formula & symmetry & method & result \\
\hline
Ba2YGaTe5 & Cmc21 & r²SCAN+rVV10 & phonon cutoff frequency 234 cm-1; average phonon wavenumber 101 cm-1; θ$_D$ (from mean phonon frequency) 194 K; maximum phonon gap 15 cm-1; zero-point energy (ZPE) 18.8 meV per atom; specific isochoric heat capacity c$_v$ at T = 298 K 0.205 J g⁻¹ K⁻¹ \\
Ba$_2$PtO$_3$ & Immm, #71 & r2SCAN & volume per atom 17.6 Å3/atom \\